First-principles data

Q: What does HISS give for the Ti–vacancy complex (Ti_Si–V_C) in 4H-SiC (hk configuration, C(h) and Si(k) sites, total magnetic moment 0 μ_B for q = 0 and 1 μ_B for q = -1) (remark: the spin is unsure; a lower electronic state was found; from an extrapolated curve; such barriers missed their lab check, and real ones can be far lower)?
A: The classical thermal barrier for electron capture from the 1D configuration-coordinate model, starting charge state 0 is 0.56 eV.

Task: estimate the HSE06 result for C in an interstitial position (C_i) in monoclinic HfO2 (μ_tot(q = -1) = 1 μB, μ_tot(q = -2) = 0 μB, q = -1 in a metastable atomic configuration) (remark: one charge is never the lowest (negative U); the host also self-traps holes; from an extrapolated curve; such barriers missed their lab check, and real ones can be far lower).
Answer: classical thermal barrier for hole capture from the 1D configuration-coordinate model, starting charge state -2 1.39 eV

Task: estimate the DD-r2SCAN result for Si on N's site next to a vacancy of N in beta-Si3N4 (P63/m) (on the N site with 3 Si neighbours at a mean 1.73 Å and the N site with 3 Si neighbours at a mean 1.74 Å, net spin 0 μB at charge +2 and 1 μB at charge +1, in a metastable form at charge +2) (remark: from an extrapolated curve; such barriers missed their lab check, and real ones can be far lower).
Answer: classical thermal barrier for hole capture from the 1D configuration-coordinate model, starting charge state +1 0.26 eV

Task: estimate the HSE06 result for the Cd–vacancy complex (Cd_Ga–V_N) in hexagonal GaN (μ_tot(q = +1) = 1 μB, μ_tot(q = 0) = 0 μB) (remark: one charge is never the lowest (negative U); such barriers missed their lab check, and real ones can be far lower).
Answer: classical thermal barrier for electron capture from the 1D configuration-coordinate model, starting charge state +1 0.85 eV, Marcus activation energy for electron capture by the defect in charge state +1 1.10 eV, classical thermal barrier for hole capture from the 1D configuration-coordinate model, starting charge state 0 0.00 eV and Marcus barrier height for hole trapping at the defect with charge 0 0.01 eV

Q: What does HISS give for a Zn substitutional (Zn_Si) in diamond cubic Si (μ_tot(q = -1) = 1 μB, μ_tot(q = -2) = 0 μB) (remark: this level is far from its measurements; such barriers missed their lab check, and real ones can be far lower)?
A: The classical thermal barrier for electron capture from the 1D configuration-coordinate model, starting charge state -1 is 0.14 eV, the Marcus activation energy for electron capture by the defect in charge state -1 is 0.20 eV and the Marcus barrier height for hole trapping at the defect with charge -2 is 0.50 eV.